DFT results

Crystal & Symmetry & System & Functional & Remark & Result \\
\hline
β-AgMgSb & - & neutral Ag vacancy (V$_{Ag}$), 24-atom simulation cell, with respect to the elemental phases & PET-OMAD-S (machine-learned potential) & - & E$_f$ 0.34 eV \\
NaCrSe$_2$ & R$\bar{3}$m & Ti substituting for Cr (Ti$_{Cr}$), 1 out of 7 & TPSS & doubtful: it includes the strain energy of another functional's geometry & substitution energy -1.17 eV \\